Simulation summary

Q: What does PBEsol give for interstitial C at the coincidence interface of B20 CoSi(001) with Ta-terminated WC-type TaN(0001) (one solute per 1.54 nm² of interface, lattice-matched at 8:21 surface cells with a 0° twist, mismatch strain of -0.5% and -1.5% taken up by TaN) (remark: not checked against measurements; an idealized interface, with no sites tried inside the TaN; the interface was relaxed in a higher electronic state)?
A: The segregation energy from an interstitial site in bulk CoSi (negative if bound) (most stable site) is -3.83 eV.

Q: What does PBEsol give for B20 CoSi(001)/TiN(111) CSL heterointerface (Ti-terminated TiN) with interstitial N (one solute per 1.15 nm² of interface, lattice-matched at 6:15 surface cells with a 0° twist, mismatch strain of 1.5% and -2.4% taken up by TiN) (remark: not checked against measurements; an idealized interface, with no sites tried inside the TiN; the interface was relaxed in a higher electronic state)?
A: The segregation energy from an interstitial site in bulk CoSi (negative if bound) (most stable site) is -3.64 eV.